Simulation summary

[DFT (PBEsol)] Fe₄Co₃(10-11) (space group R-3m, no. 166), 10.1 Å thick film: γ_surf = 3.06 J m-2
[PET-OMat-S (machine-learned potential)] BaPt₃(11-20) (space group R-3m, no. 166), 4.5 Å thick film: γ_surf = 1.18 J m-2
[r²SCAN+SOC] Au₆AgSn (space group P-6m2, no. 187), neutral Hᵢ, 24 atoms/cell: DOS within ~0.4 eV of EF = 0.278 states/eV per atom
[r2SCAN meta-GGA] CoNi3Al4 (space group P4/mmm), Au substituting for Co, 1 in 8: substitutional energy = 1.04 eV
[HSE06 hybrid DFT] Sc₂MnPd₉ (space group P4/mmm, no. 123): DOS within ~0.4 eV of EF = 0.502 states/eV per atom, spin polarization near the Fermi level = -12.66 %, maximum local spin moment = 4.485 μB
[MACE-MPA-0 (machine-learned potential)] ZrTiVN₃ (space group P3m1, no. 156), Hf_Zr, 1/4 substitution (remark: doubtful: the cells may differ in a second way, such as a distortion that only some of them made, so their differences needn't come from the stated change): substitutional energy = -0.37 eV
[HSE06 hybrid DFT] Ca₂MgZn₃ (space group P6₃/mmc, no. 194), neutral Zn_Ca, 36 atoms/cell: DOS within ~0.4 eV of EF = 0.427 states/eV per atom
[HSE06 hybrid DFT] CdZnSeTe (space group I2₁2₁2₁, no. 24): calculated maximum gap around the Fermi energy = 1.661 eV, calculated E_gap (HOMO-LUMO) = 1.661 eV
[DFT (PBEsol)] akermanite Ca₂MgSi₂O₇, Au_Mg, 1/4 substitution: net spin magnetic moment per cell = 1 μB, maximum local spin moment = 0.317 μB
[Stillinger-Weber (force field)] Hg₃ZnS₄ (space group Cm, no. 8): softest optical mode frequency at q = 0 (negative if unstable) = 54.42 1/cm
[OFR2] SrPdTe (space group P6₃/mmc, no. 194), neutral Pd_Te, 24-atom host supercell, chemical potentials taken from the elemental phases (remark: doubtful: it includes the strain energy of another functional's geometry): formation energy E_f = 2.71 eV
[r2SCAN meta-GGA] Co3AgCu2 (space group P3m1), (11-20) surface, 5.1 Å film: γ_surf = 1.72 J m-2